- tetragonal ordered Mg<sub>0.5</sub>Zn<sub>0.5</sub>O (P4/mmm, No. 123), -1.5% axial strain in the [110] direction: rigid-ion Morse (force field) energy relative to the unstrained cell 1.720 meV/atom, uniaxial stress, positive in tension -4.078 GPa
- rhombohedral ScIn<sub>3</sub>AlN<sub>5</sub> (R3m, No. 160), +1% axial strain in the [1-100] direction: PBEsol energy relative to the unstrained cell 0.684 meV/atom, uniaxial stress, positive in tension 1.553 GPa
- Ag2Al2STeSe2 (C2), -0.5% biaxial strain in the (001) plane: r2SCAN energy relative to the unstrained cell 0.263 meV/atom, mean in-plane stress, positive in tension -0.342 GPa
- CaC2-type SrC<sub>2</sub>, biaxially strained by +2.4% in the (110) plane: vdW-DF-cx energy relative to the unstrained cell 9.789 meV/atom, mean in-plane stress, positive in tension 3.272 GPa
- c-BN, uniaxial ε_[001] = +2%, ε<sub>⊥</sub> = 0: r2SCAN energy relative to the unstrained cell 5.956 meV/atom, uniaxial stress, positive in tension 16.11 GPa
- Ga3AlPAs3 (Pmm2), +0.75% uniaxial strain along [010]: PET-OMat-S (machine-learned potential) energy relative to the unstrained cell 0.438 meV/atom, uniaxial stress, positive in tension 0.791 GPa
- trigonal HfSn<sub>3</sub>S<sub>3</sub>Se<sub>5</sub> (P3m1, No. 156), +1% axial strain in the [11-20] direction: SevenNet-0+D3(BJ) (machine-learned potential) energy relative to the unstrained cell 0.567 meV/atom, uniaxial stress, positive in tension 0.755 GPa
- NiAs-type MgSe (P6<sub>3</sub>/mmc, No. 194), biaxially strained by +3% in the (0001) plane: MACE-MPA-0 (machine-learned potential) energy relative to the unstrained cell 15.84 meV/atom, mean in-plane stress, positive in tension 3.819 GPa
- rhombohedral AgTaCl<sub>6</sub> (R-3, No. 148), +1.5% equibiaxial strain in (0001), other strain components zero: PBEsol energy relative to the unstrained cell 1.081 meV/atom, mean in-plane stress, positive in tension 0.449 GPa
- cubic ZrNbV<sub>4</sub> (F-43m, No. 216), -0.5% axial strain in the [111] direction: PET-OMAD-S (machine-learned potential) energy relative to the unstrained cell 0.042 meV/atom, uniaxial stress, positive in tension -0.147 GPa
- trigonal Sr<sub>2</sub>CN<sub>2</sub>F<sub>2</sub> (P-3m1, No. 164), -0.5% axial strain in the [1-100] direction: optPBE-vdW energy relative to the unstrained cell 0.125 meV/atom, uniaxial stress, positive in tension -0.327 GPa
- rhombohedral ordered AlP<sub>0.8</sub>Sb<sub>0.2</sub> (R3m, No. 160), biaxially strained by +0.5% in the (0001) plane: PET-OMAD-S (machine-learned potential) energy relative to the unstrained cell 0.527 meV/atom, mean in-plane stress, positive in tension 0.761 GPa
- rhombohedral LaGaO3 (R-3c), +3.6% biaxial strain in the (0001) plane, other dimensions held: r2SCAN energy relative to the unstrained cell 40.46 meV/atom, mean in-plane stress, positive in tension 14.11 GPa
- LuScTe2BrCl (Pmm2), +3% biaxial strain in the (001) plane, other dimensions held: r2SCAN+rVV10 energy relative to the unstrained cell 16.84 meV/atom, mean in-plane stress, positive in tension 2.716 GPa
- tetragonal Sc<sub>2</sub>InAlN<sub>4</sub> (P4mm, No. 99), +2.25% equibiaxial strain in (001), other strain components zero: PBEsol energy relative to the unstrained cell 14.73 meV/atom, mean in-plane stress, positive in tension 9.305 GPa
- monoclinic CdHgZn<sub>2</sub>S<sub>4</sub> (Cm, No. 8), -0.75% axial strain in the [010] direction: r2SCAN energy relative to the unstrained cell 0.259 meV/atom, uniaxial stress, positive in tension -0.493 GPa